Simulation summary

| Formula | Space group | System | Theory | Remark | me* [m_0] |
|---|---|---|---|---|---|
| rhombohedral Zn3Cd2SeTe4 | R3m | -1.6% uniaxial strain along [1-100] | LDA | - | 0.06 |
| rhombohedral Cd3Cu2P10 | R3m | +1% uniaxial strain along [1-100], other dimensions held | PBE | doubtful | 0.23 |